Calculated properties

Compound & Symmetry & Method & Shear modulus [GPa] & Young's modulus [GPa] \\
\hline
LiTaO$_2$F$_2$ & No. 119 & r2SCAN+rVV10 & 52 & 131 \\